r²SCAN run on LiBe₆ (R3̄) finished: volumetric mass density = 1.70 g/cm^3, formation energy ΔEcp relative to the most competing phases = 123 meV atom⁻¹, energy of cohesion = 3.36 eV per atom, DOS at EF = 0.16 per eV per atom
r²SCAN run on BeHfN₂ (P3m1) finished: volumetric mass density = 8.60 g/cm^3, formation energy ΔEcp relative to the most competing phases = 148 meV atom⁻¹, energy of cohesion = 6.41 eV per atom
r²SCAN+D4 run on TaAlSi (Cmcm) finished: volumetric mass density = 8.61 g/cm^3, formation energy ΔEcp relative to the most competing phases = 96 meV atom⁻¹, DOS at EF = 0.20 per eV per atom
r²SCAN+rVV10 run on Tl₄PbTeBr₈ (I4̄) finished: volumetric mass density = 6.68 g/cm^3, formation energy ΔEcp relative to the most competing phases = 34 meV atom⁻¹, energy of cohesion = 2.75 eV per atom
r²SCAN run on Nb₂Se (P4/nmm) finished: volumetric mass density = 7.48 g/cm^3, formation energy ΔEcp relative to the most competing phases = -20 meV atom⁻¹, energy of cohesion = 5.75 eV per atom, DOS at EF = 0.65 per eV per atom
r²SCAN run on Zn₃BeS₄ (P4̄3m) finished: volumetric mass density = 3.80 g/cm^3, formation energy ΔEcp relative to the most competing phases = 20 meV atom⁻¹, energy of cohesion = 3.53 eV per atom
HSE run on TiMo₃N₄ (P6̄m2) finished: volumetric mass density = 8.37 g/cm^3, formation energy ΔEcp relative to the most competing phases = 43 meV atom⁻¹
r²SCAN run on Mg₅Al₆O₁₄ (R3) finished: volumetric mass density = 3.66 g/cm^3, formation energy ΔEcp relative to the most competing phases = 108 meV atom⁻¹, energy of cohesion = 5.90 eV per atom